With DFT-r2SCAN, we obtain for an O atom (bonded to 1 In and 2 Ga; 2.80 Å from the defect) at an O vacancy holding two H (charge +2; as one H on metal and a hydroxyl; the missing O was bonded to 2 In, 1 Ga and 1 Zn; nearest metals Ga at 1.8 Å, In at 2.2 Å, Zn at 2.5 Å, In at 2.5 Å and In at 3.6 Å) in amorphous mixed oxide of indium, gallium and zinc in the atomic proportions 2:3:1 (remark: not checked against measurements; a learned potential made the glass; without the cell's charged background, about 0.2 eV higher per unit of positive charge; with the core hole its sign may differ) a ΔE_B(O 1s, initial state) with respect to the pristine-film O average of 0.70 eV and a ΔE_B(O 1s, initial state) with respect to the same site in the defect-free cell of 0.16 eV.
Calculations on an O atom (bonded to 2 In, 1 Ga and 1 Zn; 3.85 Å from the defect) at interstitial H (charge -1; as a hydroxyl; nearest metals Zn at 2.1 Å, In at 2.4 Å, Zn at 2.5 Å, Zn at 2.6 Å and Zn at 2.9 Å) in amorphous mixed oxide of indium, gallium and zinc in the atomic proportions 5:1:6 with DFT-r2SCAN (remark: not checked against measurements; a learned potential made the glass; the structure isn't a minimum in HSE06; it may ionize in a larger cell; metals trap two of the electrons, and in HSE06 such forms are almost never as stable as charge +1; includes a lasting rearrangement of the glass; without the cell's charged background, about 0.2 eV higher per unit of positive charge; with the core hole its sign may differ) yield a ΔE_B(O 1s, initial state) with respect to the pristine-film O average of 0.01 eV and a ΔE_B(O 1s, initial state) with respect to the same site in the defect-free cell of -0.08 eV.
Calculations on an O atom (bonded to 2 Ga and 1 Zn; to 2 Ga and 2 Zn without the defect; 3.55 Å from the defect) at an O vacancy (charge 0; the missing O was bonded to 1 In, 1 Ga and 1 Zn; nearest metals Zn at 1.3 Å, Ga at 2.0 Å, In at 2.4 Å, Ga at 3.2 Å and Ga at 3.5 Å) in amorphous InGaZnO4 quenched at 270 K/ps with DFT-r2SCAN (remark: not checked against measurements; a learned potential made the glass; with the core hole its sign may differ) yield a ΔE_B(O 1s, initial state) with respect to the pristine-film O average of 0.55 eV and a ΔE_B(O 1s, initial state) with respect to the same site in the defect-free cell of -0.30 eV.
With DFT-r2SCAN, we obtain for an O atom (bonded to 3 In and 1 Zn; 3.20 Å from the defect) at an O vacancy holding two H (charge +2; as one H on metal and a hydroxyl; the missing O was bonded to 4 In and 1 Zn; nearest metals Zn at 2.0 Å, In at 2.3 Å, In at 2.6 Å, In at 2.7 Å and In at 2.8 Å) in amorphous ternary oxide containing indium and zinc in a mole ratio of 5 to 1 (remark: not checked against measurements; a learned potential made the glass; without the cell's charged background, about 0.2 eV higher per unit of positive charge; with the core hole its sign may differ) a ΔE_B(O 1s, initial state) with respect to the pristine-film O average of 0.44 eV and a ΔE_B(O 1s, initial state) with respect to the same site in the defect-free cell of 0.09 eV.